Calculated properties

Crystal  Symmetry  System  Theory  Result
Cd$_2$SSe  R3m, no. 160  +1% biaxial strain in the (0001) plane  DFT-PBE  a-axis length 4.331 Å; c-axis lattice parameter 83.44 Å; density 4.938 g/cc; mean NN distance 2.614 Å; minimum first-shell coordination distance d$_{min}$ of Cd 2.571 Å; longest Cd bond length in the first coordination shell 2.687 Å
Ag$_2$Ta  I4/mmm, no. 139  at 9 GPa  DFT-PBEsol  a-axis length 2.774 Å; c-axis lattice parameter 12.43 Å; density 13.77 g/cc; mean NN distance 2.774 Å; ⟨d$_{NN}$⟩ (Ta site, 12-fold coordination) 2.833 Å